Q: What does a mean-field microkinetic model on r2SCAN+rVV10//rev-vdW-DF2 (worse than guessing on published processes) give for thermal ALD of Ir on Ir(100) from Ir(cod)Cp, then O3 (doses: 10 Pa for 2 s then 100 Pa for 10 s, with 5 s purges, cod: 1,5-cyclooctadiene) (remark: this model missed its lab check; the model has no sink for the precursor's carbon, so any that stays limits growth; self-limited growth)?
A: The net growth per cycle (GPC) of Ir at 300 °C is 1.9 atoms/nm² and the net growth per cycle (GPC) of Ir at 400 °C is 1.9 atoms/nm².